First-principles data

r²SCAN+rVV10 run on ordered AgGaTe1.5S0.5 (C2), (110) face, terminated by Ag over Te, from the bulk band edges finished: CBM depth below vacuum = 4.30 eV
DFT (r2SCAN) run on NdIrIn2 (Cmcm), (010) surface, ending in Nd over 2 In finished: Δz of surface Nd (positive away from the slab center) = -0.21 Å
r²SCAN+rVV10 run on SnSiS3 (P21/c), (100) face, terminated by half a plane of S over Si finished: cleavage energy per unit area = 19.6 meV/Å^2, azimuthally averaged tensile surface stress = 0.0 N/m
DFT (r2SCAN) run on MnP4 (Cc), (010) surface, ending in 2 P over P finished: Δz of surface P (positive away from the slab center) = 0.06 Å
DFT (r2SCAN) run on Li3Pd (Fm-3m), (100) face, terminated by half a plane of Li over LiPd finished: azimuthally averaged tensile surface stress = 1.4 N/m
DFT (r2SCAN) run on NbWMo2B4 (Amm2), (100) face, terminated by NbB over MoB and, on the other side, terminated by MoB over WB finished: averaged surface energy E_surf = 3.45 J/m^2, mean direction-averaged surface stress (tensile positive) = 4.0 N/m
r²SCAN with HSE06 band edges run on CuAu-ordered Ga0.5Al0.5N, O_{N}, at the allowed chemical potentials that minimize its formation energy (remark: further charges may be stable) finished: defect formation energy of the +1 charge state for EF at the valence band edge = -1.79 eV, defect formation energy of the -1 charge state for EF at the valence band edge = 6.60 eV
r²SCAN with HSE06 band edges run on Sr(NO3)2 (strontium nitrate) (Pa-3), Va_{O} finished: (+/0) level relative to the valence band maximum = 1.41 eV, (+/0) level's depth below the conduction band minimum = 4.47 eV
PBE0 run on β-Ga2O3 (C2/m), C on O's site next to Ca on Ga's site (remark: the host may rearrange around C_O–Ca_Ga(+1); the host may rearrange around C_O(+2)) finished: association energy (energy cost of separating the pair) for C_{O}^•• + Ca_{Ga}′ → (C_{O}–Ca_{Ga})^• = 1.08 eV
hybrid DFT (HSE06) run on zinc blende Si0.5Ge0.5, Sn_{Ge}-F_{i} pair, ordered mixed crystal finished: spin magnetic moment in the +1 charge state = 0 μB, spin magnetic moment in the -1 charge state = 0 μB
r²SCAN+rVV10 with HSE06 band edges run on HgCd2Se2S (Cmc21), La on Hg's site, in the growth that favours it most finished: defect formation energy of the +1 charge state for EF at the valence band edge = 0.28 eV, defect formation energy of the 0 charge state for EF at the valence band edge = 1.47 eV
hybrid DFT (HSE06) run on Cu2HgGe0.867Sn0.133S4 (I-42m), random solid solution finished: calculated energy gap = 1.03 eV
r²SCAN with HSE06 band edges run on CdPtGeO5 (C2/c), Pt vacancy (remark: further charges may be stable) finished: number of unpaired spins in charge state -2 = 2, number of unpaired spins in charge state -4 = 0.00
r²SCAN+rVV10 run on Bi2Se2S (R3m), self-trapped hole (remark: no self-trapped carrier was found) finished: polaron self-trapping energy = 0.00 eV
r²SCAN with HSE06 band edges run on In2Si2O7 (C2/m), In on Si's site finished: zero-phonon line (ZPL) for electron capture at q = 0 = 3.25 eV, Franck–Condon relaxation energy on electron trapping by the 0 charge state = 1.28 eV, mean phonon energy Eph for capture of an electron by the 0 charge state = 55 meV, HR factor S, lower limit (e⁻ capture, charge state 0) = 23.2, classical nonradiative multiphonon (NMP) barrier for electron capture in charge state 0 = 0.76 eV, PL peak position for radiative electron capture by the 0 charge state = 1.97 eV
r²SCAN with HSE06 band edges run on Ti3W(PO4)6 (R3), C on O's site, site 9b at 0.18 0.72 0.83 (remark: further charges may be stable) finished: (+/0) level relative to the valence band maximum = 2.86 eV, (+/0) level's depth below the conduction band minimum = 1.07 eV, (0/-) level relative to the valence band maximum = 3.46 eV, (0/-) level's depth below the conduction band minimum = 0.48 eV